Calculations on Cd₂SeSO₈ in Amm2 (+1.6% isotropic strain within the (001) plane) with DFT-PBE yield a distance from Se to its farthest first-shell neighbor of 1.697 angstrom and an ε⊥ (normal to the (001) plane) of -1.454 %.

With DFT (LDA), we obtain for CuGaSeTe in I212121 (+1% biaxial strain in the (001) plane) a distance from Se to its farthest first-shell neighbor of 2.456 angstrom and an ε⊥ (normal to the (001) plane) of -1.188 %.